DFT results

With r2SCAN+rVV10, we obtain for the band of the bend of OH bonded to Hf and Si (mixed with the Si-O stretch of OH bonded to Si; bend of OH bonded to Si; the higher in wavenumber of 2 such; 2 modes per cell) at the reacting site before the step Hf-O-H* + InMe3 → Hf-O-InMe2* + CH4 (earlier: HfCl4 binds at O-H and loses Cl as HCl, then H2O replaces the grafted group's Cl with OH, releasing HCl (three times)) on α-cristobalite SiO2(101) with 4.9 single silanols per nm² (1.6 nm² cell) (remark: such values missed their lab check in r2SCAN+rVV10) an intensity-weighted ⟨ν̃_harm⟩ of 1004 1/cm.